Simulation summary

Calculations on As on the O site in monoclinic ZrO2 (space group P21/c) (threefold-coordinated O site, charge state +5, As relaxed off-site into an interstitial–vacancy-like configuration) with HSE06 yield a distance from As to O (the nearest O among the neighbors of As and of its starting site) of 1.80 Å, a stretching force constant between As and O (the nearest O among the neighbors of As and of its starting site) of 17.3 eV/Å², a distance from As to O (the 2nd nearest O among the neighbors of As and of its starting site) of 1.81 Å, a stretching force constant between As and O (the 2nd nearest O among the neighbors of As and of its starting site) of 14.5 eV/Å², a distance from As to O (the 3rd nearest O among the neighbors of As and of its starting site) of 1.88 Å and a stretching force constant between As and O (the 3rd nearest O among the neighbors of As and of its starting site) of 6.4 eV/Å².